First-principles data

rev-vdW-DF2 run on Si(110) slab with H atoms on the remaining surface sites, band of the Si-H stretch of SiH bonded to Ge and two Si (one mode per cell) beside the reacting site before the step BH3(g) → BH2* + H* (at two bonded surface atoms (bare Ge and bare Ge)), 1.3 nm² surface cell (remark: not checked against measurements) finished: infrared intensity (per cell, field normal to the surface) = 10 km/mol
PBEsol ΔSCF on r2SCAN geometries run on monoclinic hafnium(IV) oxide, pair made of O-site C and O-site S, charge +2, on the O site with 3 Hf at 2.04 to 2.14 Å, atom: Hf with 5 O at 2.06 to 2.36 Å, 1 C at 2.16 Å and 1 S at 2.41 Å, 2.2 Å from the defect (remark: such values missed their lab check, which had only other elements; the frozen core may make Hf's shifts 10 to 20% too large) finished: core-level Hf 4f binding-energy shift (relative to the perfect crystal) = -0.41 eV
optB88-vdW//rev-vdW-DF2 run on H2* → 2 H* on O-precovered Mo(321) (10.8 O/nm²), supercell area of 1.11 nm² (remark: not checked against measurements) finished: reaction energy (each species adsorbed separately) = -1.03 eV
RPBE run on RuAl Σ3 (111)[1-10] symmetric tilt grain boundary (CsCl-type structure), loaded normal to the GB at 0 K, lateral dimensions fixed, 28-site bicrystal, minimum width 4.2 Å, GB spacing 12 Å, 450 eV cutoff, strain relative to the clean bicrystal length, tension positive (remark: not fully relaxed) finished: normal stress (at 18% strain) = 16.8 GPa
r2SCAN+rVV10 run on hydroxylated monoclinic ZrO2(-111) slab carrying 4.5 bridging OH groups per square nanometer, band of the bend of OH bonded to Hf and two Zr (the higher in wavenumber of 2 such; one mode per cell) at the reacting site before the step O-HfCl3* + H2O → O-HfCl2(OH)* + HCl (earlier: HfCl4 binds at O-H and loses Cl as HCl), 1.3 nm² surface cell (remark: such values missed their lab check in r2SCAN+rVV10) finished: harmonic wavenumber = 884 cm-1, harmonic wavenumber with D in place of H = 652 cm-1
PBEsol on r2SCAN+rVV10 geometries run on freestanding Hf0.5Zr0.5O2 membrane with (001) faces and 6 cation layers, derived from the antipolar orthorhombic Pbca polymorph, Miller indices for a 10.0 × 5.2 × 5.1 Å cell, alternating Hf and Zr planes, unpassivated, 1 Sr_Hf + 1 V_O per 53 Å² cell, dopants in the surface cation layer (remark: the same calculation in r2SCAN+rVV10 missed its lab check; the doped film is only metastable with the dopants in the middle; includes a rearrangement of a face with the dopants in the middle) finished: segregation energy from the film's middle (negative if favorable) = -1.960 eV per Sr
PBEsol ΔSCF on HSE06 geometries run on a-HfO2/a-InGa3Zn2O8 stack, O atom (bonded to 1 H at 0.97 Å and 1 In at 2.09 Å with an angle of 106°; bonded to the added H; 2.6 Å into the amorphous InGa3Zn2O8 from the interface) at a Ga vacancy with added 3 H (charge 0; 2.5 Å into the amorphous InGa3Zn2O8 from the interface) in a stack (remark: atoms' shifts narrowly missed their lab check; one small model of the interface) finished: core-level O 1s binding-energy shift (relative to the mean line inside the amorphous InGa3Zn2O8 without the defect) = 0.22 eV, initial-state part of the O 1s shift (relative to the mean line inside the amorphous InGa3Zn2O8 without the defect) = -0.37 eV, final-state (screening) part of the O 1s shift (relative to the mean line inside the amorphous InGa3Zn2O8 without the defect) = 0.59 eV
PBEsol on HSE06 geometries run on wurtzite gallium mononitride, pair made of Ga-site Fe and Ga-site In, spin-5/2 center with charge 0, near-Cs symmetry finished: net spin on all the Fe atoms = 3.82 electrons, net spin on all the Ga atoms = 0.17 electrons, net spin on all the In atoms = 0.01 electrons, net spin on all the N atoms = 1.00 electrons
r2SCAN on HSE06 geometries run on diamond (carbon), pair made of Ge on a lattice site and Mg on a lattice site, charge -1, spin 1/2, about Cs symmetry, nucleus: C with 4 C at 1.51 to 1.55 Å, 4.37 Å from the atom with the most spin, mean of 2 alike finished: net spin on the atom (in its Voronoi cell) = 0.013 electrons
DD-r2SCAN run on fluorite calcium difluoride, pair made of Ca-site Na and a native F interstitial, minimum-energy configuration at every charge state (remark: the supercell may bias an open shell's anisotropy; not checked against measurements) finished: lowest principal value of the elastic dipole (positive if it expands the crystal) (charge +1, Fermi level at the valence band top) = 7.4 eV, middle principal value of the elastic dipole (positive if it expands the crystal) (charge +1, Fermi level at the valence band top) = 9.5 eV, highest principal value of the elastic dipole (positive if it expands the crystal) (charge +1, Fermi level at the valence band top) = 9.8 eV
PBEsol on HSE06 geometries run on alpha-aluminum(III) oxide (R-3c, No. 167), pair made of O-site N and Al-site Zn, charge +1, spin 1/2, about C1 symmetry, nucleus: Al with 5 O at 1.85 to 1.96 Å and 1 N at 1.94 Å, 1.94 Å from the atom with the most spin (remark: this charge is never the stable one; the isotropic part lacks core polarization) finished: isotropic ²⁷Al hyperfine coupling a = -10.1 MHz, axial ²⁷Al hyperfine coupling b (A∥ = a + 2b) = 2.03 MHz
HISS run on an O vacancy near the interface of GeO2 on Ge(001), 0.6 Å into the amorphous GeO2 from interface 1, total charge 0, reaction: among the atoms of Ge-Ge + NH3, a step that breaks N-H and forms Ge-H (remark: one path at one site in one model; an end point may not be fully relaxed; the path dips below its start; not checked against measurements) finished: reaction energy (final less initial state) = -0.12 eV
LAK + defect scattering theory run on orthorhombic NiAl3 (Pnma, No. 62), off-center C on Al's site, the 8d Al site (remark: not checked against measurements; another form has nearly the same energy) finished: residual resistivity in the dilute limit (averaged over directions) = 34.6 μΩ cm per at.%
rev-vdW-DF2//r2SCAN+rVV10 run on α-cristobalite SiO2(101) with 4.9 single silanols per nm², etch step (*O)3Si(CH3) + CF3(g) → (*O)3Si(CH2•) + CHF3(g) (CF3• taking H), 1.63 nm² cell (remark: not checked against measurements) finished: adsorption energy before reaction (negative if bound) = -0.21 eV, reaction energy (from the separated reactants to the separated products) = -0.05 eV, reaction energy (from the separated reactants to the adsorbed products, before desorption) = -0.31 eV, desorption energy of the gaseous product = 0.26 eV
r2SCAN run on non-crystalline In-Ga oxide of metal composition In:Ga = 3:1, In atom (bonded to 5 O and 1 H; to 5 O without the defect; 2.38 Å from the defect) at two interstitial H from a split H2 (charge 0; as one H on metal and a hydroxyl; the metals nearest to either H are In at 1.9 Å, In at 2.4 Å, Ga at 2.4 Å, In at 2.5 Å and In at 2.9 Å) (remark: such values missed their lab check, which had only other elements; a learned potential made the glass) finished: quadrupole coupling C_Q of ¹¹⁵In = 250 MHz, field-gradient asymmetry η = 0.75
PBEsol run on wurtzite-type AlN with calcium substituted on 16.7% and titanium on 16.7% of the cation sites, (0001)-oriented film at +2% biaxial strain, single Al32Ca8Ti8N48 special quasirandom structure, lowest unconstrained polarization-switching path found for 48 formula units (remark: not checked against measurements) finished: switching barrier = 40.6 meV per formula unit